DFT results

According to r²SCAN+U, Cs$_2$KU$_2$O$_7$ (cesium potassium uranium oxide) [Cmcm, No. 63] has an electrons per atom (filled shells, Cs 5p) of 5.9, a band centre from the valence band top (filled shells, Cs 5p) of -8.05 eV, an electrons per atom (filled shells, K 3p) of 6.0, a band centre from the valence band top (filled shells, K 3p) of -12.91 eV, an electrons per atom (filled shells, U 6d) of 1.7 and a band centre from the valence band top (filled shells, U 6d) of -3.86 eV. According to r²SCAN, SrNiPu$_2$N$_4$ (strontium nickel plutonium nitride) [Cmcm, No. 63] has an electrons per atom (filled shells, Ni 3d) of 8.5, a band centre from the Fermi level (filled shells, Ni 3d) of -2.45 eV, an electrons per atom (filled shells, Pu 6d) of 1.8, a band centre from the Fermi level (filled shells, Pu 6d) of -3.44 eV, an electrons per atom (filled shells, Pu 5f) of 5.0 and a band centre from the Fermi level (filled shells, Pu 5f) of -1.58 eV. At the r²SCAN level, Ti$_5$VAu$_2$ intermetallic [P$\bar{4}$m2, No. 115] shows an electrons per atom (filled shells, Ti 3d) of 3.0, a band centre from the Fermi level (filled shells, Ti 3d) of -1.27 eV, an electrons per atom (filled shells, V 3d) of 3.9, a band centre from the Fermi level (filled shells, V 3d) of -1.29 eV, an electrons per atom (filled shells, Au 5d) of 9.4 and a band centre from the Fermi level (filled shells, Au 5d) of -5.60 eV. According to r²SCAN, Ba$_2$Ni$_3$Ga$_5$ intermetallic [Ibam, No. 72] has an electrons per atom (filled shells, Ga 4p) of 2.4 and a band centre from the Fermi level (filled shells, Ga 4p) of -2.70 eV.